DFT results

## AgGaOS (P2₁/c, no. 14)
r²SCAN results
hole mass (harmonic mean over directions): 1.035 m_e
median energy of the optical transitions: 6.209 eV

## C₄H₁₂Cl₂CoN₂₀ (P4nc, no. 104), pressure: 16 GPa
PBEsol results
remark: doubtful
hole mass (harmonic mean over directions): 0.857 m_e

## GeO₂ (P2₁/c, no. 14)
HSE06 results
remark: doubtful
hole mass (harmonic mean over directions): 6.052 m_e

## Sr₆SnO₈ (Fm3̄m, no. 225)
PBEsol results
hole mass (harmonic mean over directions): 1.217 m_e
shear modulus (Hill average): 54.49 GPa
Young's modulus (Hill average): 136.4 GPa
elastic constant C11: 174.0 GPa
elastic constant C12: 50.15 GPa